Computed values

[HSE06] TlSbF6 (R-3): elastic constant C13 = 5.66 GPa, elastic constant C33 = 17.18 GPa, elastic constant C44 = 4.27 GPa, Poisson's ratio (Hill average) = 0.286, longitudinal speed of sound in a polycrystal = 1.833 km/s, transverse speed of sound in a polycrystal = 1.003 km/s
[r²SCAN] Sn3CaSrO8 (Cm, No. 8): lowest optical phonon at the zone centre (negative if imaginary) = 115.0 cm⁻¹, mean electronic relative permittivity = 3.434, long-wavelength refractive index (mean over directions) = 1.853